When HfMn (space group Pm-3m) is calculated with r²SCAN, the nearest neighbours (Hf–Mn) is 2.85 Å.

When Rb3Cu2MnBr8 (space group P-3m1) is calculated with r2SCAN+U+rVV10, the nearest neighbours (Cu–Br) is 2.29 Å, the nearest neighbours (Mn–Br) is 2.64 Å and the nearest neighbours (Rb–Br) is 3.23 Å.

We ran r2SCAN+rVV10 on Y3Sn5Bi2 (space group Cmmm) and found that its nearest neighbours (Sn–Sn) is 3.00 Å, its nearest neighbours (Sn–Bi) is 3.17 Å and its nearest neighbours (Y–Sn) is 3.17 Å.

We ran r²SCAN on aluminum(III) oxide (Al₂O₃) (space group P2₁/c) and found that its nearest neighbours (Al–O) is 1.80 Å.